{"formula": "•Ge≡Ge3 defect near the Al₂O₃/Ge(001) interface", "case": "0.7 Å into the Ge from interface 1, the upper (001) face of Ge against Al2O3, total charge 0, reaction: Ge-H → bare Ge + H on a nearby anion", "xc": "r2SCAN meta-GGA", "remark": "one path at one site in one model; only H's modes are counted, with one too many at the saddle; not checked against measurements", "ΔE_ZPE‡ (forward, H) [eV]": -0.031, "zero-point vibrational energy (ZPVE) correction to the forward barrier height, deuterium case [eV]": -0.022, "zero-point energy correction to the reverse barrier for hydrogen [eV]": -0.149, "change in reverse barrier height due to zero-point energy, D case [eV]": -0.106, "ΔE_ZPE (reaction, H) [eV]": 0.118, "zero-point energy correction to the reaction energy, with deuterium [eV]": 0.084}